Calculated properties

zinc-blende BN, interstitial Cl | r2SCAN meta-GGA | distance from the Cl atom to its nearest neighbour, B (charge +1): 1.59 Å | distance from the Cl atom to its nearest neighbour, B (charge 0): 1.55 Å | distance from the Cl atom to its nearest neighbour, B (charge -1): 1.61 Å